Crystal, Space group, System, Theory, Electron effective mass m* [mₑ]
cubic MgZnIn4O8, No. 216, -, PBEsol, 0.19
tetragonal Cd2ZnS3, No. 119, +3% uniaxial strain parallel to [100], r2SCAN, 0.16